Simulation summary

We ran r²SCAN+rVV10//rev-vdW-DF2 on HfHCl(a) → HfH(a) + Cl(a) on HfN(100)-Hf/N (remark: this method puts whole depositions too far uphill; the program warned about an electronic state) and found that its ΔE of reaction with adsorbates at infinite separation is 0.80 eV. When the reaction [C7H5O2]* + HfCl4 → Cl* + [C7H5O2]HfCl3 at a full inhibitor layer of benzoic acid (bound by PhCOOH + NH2* → C7H5O2* + NH3; 4.3 per nm²) on amorphous Si3N4 with 4.3 NH2 and 4.3 NH per nm² (1.16 nm² cell) is calculated with HSE06-D3(BJ)//r²SCAN+rVV10 (remark: not checked against measurements; its edge-sharing tetrahedra may be unusually reactive; one patch of a glass that a learned potential made; the slab has a lower form), the energy change of reaction from isolated reactants to adsorbed products is 0.59 eV and the overall reaction energy, separated reactants to separated products is 0.35 eV. We ran r²SCAN+rVV10//rev-vdW-DF2 on the reaction Rh(CH2CHCH2)(CH2CHCH)* → Rh(CH2CHCH2)* + CH2CHCH* on Rh(211) (remark: this method puts whole depositions too far uphill; the slab's lower magnetic state isn't used) and found that its ΔE of reaction with adsorbates at infinite separation is -0.09 eV. We ran RPBE//rev-vdW-DF2 on Mo(NH₃)Cl₅(ad) → Mo(NH₃)Cl₄(ad) + Cl(ad) on β-Mo₂N(001) (Mo/N-terminated) (remark: this method puts whole depositions too far uphill) and found that its ΔE of reaction with adsorbates at infinite separation is -2.41 eV. We ran r²SCAN+rVV10//rev-vdW-DF2 on the surface reaction Ti(NH₂)I₃* + H* ⟶ Ti(NH₂)I₂* + HI* on the N/Ti-terminated TiN(100) slab (remark: this method puts whole depositions too far uphill) and found that its ΔE of reaction with adsorbates at infinite separation is 2.20 eV. We ran r²SCAN+rVV10//rev-vdW-DF2 on Mo(CH₂CHCHCH₂)₂(ads) → Mo(CH₂CHCHCH₂)(ads) + CH₂CHCHCH₂(ads) on Mo(110) (remark: this method puts whole depositions too far uphill) and found that its ΔE of reaction with adsorbates at infinite separation is -0.18 eV. When the reaction CH2* → CH* + H* on Ni-terminated δ-Ni2Si(100) (axes b < a < c) is calculated with RPBE//rev-vdW-DF2 (remark: not checked against measurements), the ΔE of reaction with adsorbates at infinite separation is 0.42 eV. When the elementary step TaBr₂* → TaBr* + Br* on the N-terminated (101̄1) surface of ε-phase TaN is calculated with optB88-vdW//rev-vdW-DF2 (remark: this method puts whole depositions too far uphill), the ΔE of reaction with adsorbates at infinite separation is -0.40 eV. We ran r²SCAN+rVV10 on the reaction [C4H12NSi]* + Mo(C6H6)2 → [C4H12NSi]Mo(C6H6)* + C6H6 at a full inhibitor layer of bis(dimethylamino)dimethylsilane (bound by SiMe2(NMe2)2 + H* → SiC4H12N* + C2H7N; 1.8 per nm²) on amorphous Al₂O₃ film surface with an areal OH density of 7.2/nm² (1.11 nm² cell) (remark: not checked against measurements; a structure isn't fully relaxed; one patch of a glass that a learned potential made; the slab has a lower form) and found that its overall reaction energy, separated reactants to separated products is 1.71 eV. When the reaction O-GaMe2* + O → O-GaMe(CH2)* + OH (hydrogen abstraction by a radical; following O-H* + GaMe3 → O-GaMe2* + CH4; the grafted Ga is bonded to one O and one OH of the surface) on β-Ga₂O₃(010), hydroxylated, terminal OH 5.8 nm⁻², bridging OH 5.8 nm⁻² (1.37 nm² cell) is calculated with HSE06-D3(BJ)//r²SCAN+rVV10 (remark: not checked against measurements; its electronic state is in doubt), the energy change from separated reactants to products still adsorbed on the surface is -0.69 eV and the ΔE_des of the gaseous product is 0.48 eV. We ran optB88-vdW//r²SCAN+rVV10 on the reaction [C2H5O]* + Ru(EtCp)2 → EtCp* + [C2H5O]Ru(EtCp) (Ru(EtCp)2 = bis(ethylcyclopentadienyl)ruthenium) at a full inhibitor layer of ethanol (bound by EtOH → C2H5O* + ½ H2; 4.7 per nm²), less one molecule per cell, on clean Cu(111) surface (1.48 nm² cell) (remark: not checked against measurements) and found that its overall reaction energy, separated reactants to separated products is 1.96 eV. When SiCl₂F_ads → SiClF_ads + Cl_ads on silicon-terminated TiSi₂(111) with the C54 structure is calculated with optB88-vdW//rev-vdW-DF2 (remark: not checked against measurements), the ΔE of reaction with adsorbates at infinite separation is 0.20 eV. When the reaction Si-O + HF → Si-F + H-O of one molecule with one Si-O bond in amorphous SiO2 of ordinary density, built by bond switching (at one 1.64 Å bond picked for a low product, with the attacked Si bonded to 4 O, and the leaving O to 2 Si at an angle of 143° to the bond) is calculated with r²SCAN+rVV10 (remark: this method missed its lab check on reaction energies; the glass is a bond-switching model), the ΔE_rxn (vs. free molecule + empty glass, negative = favourable) is -1.28 eV. We ran rev-vdW-DF2 on the reaction MoCl* + H* → Mo* + HCl* on Si-terminated hexagonal MoSi2(10-11) (remark: this method puts whole depositions too far uphill) and found that its ΔE of reaction with adsorbates at infinite separation is 2.26 eV. When the reaction O-H* + HfCl4 → O-HfCl3* + HCl (first ligand exchange) on hydroxylated bixbyite Y₂O₃(111) surface with a bridging OH density of 3.1 nm⁻² (1.94 nm² cell) is calculated with rev-vdW-DF2//r²SCAN+rVV10 (remark: not checked against measurements; other bonds change too), the reaction energy ΔE, separated reactants → separated products is -1.38 eV, the energy change from separated reactants to products still adsorbed on the surface is -1.78 eV and the ΔE_des of the gaseous product is 0.40 eV. When the reaction IrCp(CO)2* → IrCp(CO)* + CO* on Ir(111) is calculated with optB88-vdW//rev-vdW-DF2 (remark: this method puts whole depositions too far uphill), the ΔE of reaction with adsorbates at infinite separation is -0.41 eV. We ran rev-vdW-DF2 on the reaction Me-amd* → CH3CNCH3* + CH3N* on Ru/Si-terminated CsCl-type RuSi(110) (Me-amd: N,N'-dimethylacetamidinate) (remark: not checked against measurements) and found that its ΔE of reaction with adsorbates at infinite separation is -0.03 eV. When splitting of chemisorbed CH₃N into adsorbed CH₃ and a nitrogen adatom on Al-terminated θ-CuAl₂(001) is calculated with RPBE//rev-vdW-DF2 (remark: not checked against measurements), the ΔE of reaction with adsorbates at infinite separation is -0.19 eV. We ran r²SCAN+rVV10 on the etch step (*Ge)2(*GeH)SiH + F2(g) → (*Ge)2SiHF + *GeHF (F2 breaking the Si-Ge dimer bond) on Si₀.₅Ge₀.₅(100)-(2×1), with one H on each dimer atom (at a site where one Si atom starts bonded to H at 1.49, Ge at 2.38, Ge at 2.39, Ge at 2.44 Å, 1.22 nm² cell) (remark: not checked against measurements; one random arrangement of the alloy) and found that its energy change from the separated reactants to the product is -7.08 eV and its reaction energy from the separated reactants to the product, at the best site found is -7.23 eV. When the reaction CoCp(CO)2 → C7H4CoO2* + H* (by C-H scission; CoCp(CO)2 = dicarbonyl(cyclopentadienyl)cobalt) on clean Ru(0001) surface (1.01 nm² cell) is calculated with r²SCAN+rVV10 (remark: not checked against measurements), the energy change of reaction from isolated reactants to adsorbed products is -3.81 eV. We ran RPBE//r²SCAN+rVV10 on the ligand transfer F* + Sn(acac)2 → acac* + SnF(acac), which hands acac to a top Al atom (originally bonded to 5 F) on surface site with coordination number 5 on α-AlF₃(011̄2) (1.92 nm² cell) (remark: not checked against measurements) and found that its overall reaction energy, separated reactants to separated products is -0.87 eV, its reaction energy with products still adsorbed, relative to the separated reactants is -0.34 eV and its energy change on desorption of the gaseous product is -0.53 eV. We ran RPBE//rev-vdW-DF2 on the elementary step WOI₂* + * → WOI* + I* on tetragonal WSi₂(112) with Si termination (remark: this method puts whole depositions too far uphill; the surface itself rearranges) and found that its ΔE of reaction with adsorbates at infinite separation is -0.96 eV. When NH₂NH* → NHNH* + H* on W(110) is calculated with optB88-vdW//rev-vdW-DF2 (remark: not checked against measurements), the ΔE of reaction with adsorbates at infinite separation is -0.77 eV. When the reaction Si-C + H2 → Si-H + H-C of one molecule with one Si-C bond in a-SiBCN (8 at.% H, Si₂₈B₂₄N₅₄C₈H₁₀ supercell) (lowest found in a search over such bonds) is calculated with rev-vdW-DF2 on r²SCAN+rVV10 geometries (remark: the same calculation in r2SCAN+rVV10 missed its lab check on reaction energies; the glass is a bond-switching model; this glass's gap and easiest reactions may be those of defects; the attacked bond doesn't fully break), the ΔE_rxn (vs. free molecule + empty glass, negative = favourable) is -1.98 eV. We ran HSE06-D3(BJ)//r²SCAN+rVV10 on the reaction SiH2Cl* → SiH2* + Cl* (decomposition of an adsorbed fragment; the group's Cl moves to a surface Si atom that is two bonds from its site, and its Si atom bonds to a surface Si atom that is bonded to its site) at neighbouring atoms of two dimers in one row (Si-SiH2Cl and Si-Cl) on clean Si(001)-(2×1) apart from the reaction site (2.36 nm² cell) (remark: not checked against measurements) and found that its reaction energy to the product, at the best site found is -0.93 eV. We ran optB88-vdW//rev-vdW-DF2 on AlHCl₂* → AlCl₂* + H* on Ni(111) (remark: this method puts whole depositions too far uphill) and found that its ΔE of reaction with adsorbates at infinite separation is -0.78 eV. When the reaction Sr-O + H2O → Sr-OH + H-O of one molecule with one Sr-O bond in amorphous phase of SrTiO₃ (lowest found in a search over such bonds) is calculated with PBE0-D3(BJ) on r²SCAN+rVV10 geometries (remark: the same calculation in r2SCAN+rVV10 missed its lab check on reaction energies; a learned potential made the glass; the search is unsure in glasses with a metal; the attacked bond doesn't fully break), the ΔE_rxn (vs. free molecule + empty glass, negative = favourable) is -1.26 eV. We ran r²SCAN+rVV10//rev-vdW-DF2 on the surface reaction CH₂CHCH(ads) + O(ads) → CHCHCH(ads) + OH(ads) on Co(0001) (remark: not checked against measurements) and found that its ΔE of reaction with adsorbates at infinite separation is 0.17 eV. We ran HSE06-D3(BJ)//r²SCAN+rVV10 on the reaction P (second layer) + Si (top layer) → P (top layer) + Si (second layer) (direct exchange between the top two layers; the two bonded atoms swap places directly, with no adatom or vacancy to help) on clean Si(001)-(2×1) under +1.5% biaxial strain (2.44 nm² cell) (remark: not checked against measurements; a bare dimer is flat rather than buckled in some state; its electronic state is in doubt; on this stretched face a flat dimer may be lower) and found that its reaction energy is -0.70 eV. When the reaction Ti(CH3C(CH2)CH3)(N(CH3)2)2Cl* → Ti(N(CH3)2)2Cl* + CH3C(CH2)CH3* on Al-terminated γ-TiAl(110) is calculated with rev-vdW-DF2 (remark: this method puts whole depositions too far uphill), the ΔE of reaction with adsorbates at infinite separation is -0.49 eV. When the surface reaction cyclo[C(CH₃)(SiCl₂)CHCHCHCH](ads) → MeCp(ads) + SiCl₂(ads) on PtSi(011) with Si termination (b < a < c setting) is calculated with rev-vdW-DF2 (remark: not checked against measurements), the ΔE of reaction with adsorbates at infinite separation is 0.43 eV. We ran optB88-vdW//r²SCAN+rVV10 on the reaction OH* + Hacac → acac* + H2O (Hacac = acetylacetone (enol)) on amorphous HfO₂ film surface with an areal OH density of 6.7/nm² (1.19 nm² cell) (remark: not checked against measurements; one patch of a glass that a learned potential made) and found that its energy change of reaction from isolated reactants to adsorbed products is -1.27 eV, its overall reaction energy, separated reactants to separated products is -0.56 eV and its gaseous product desorption energy is 0.71 eV.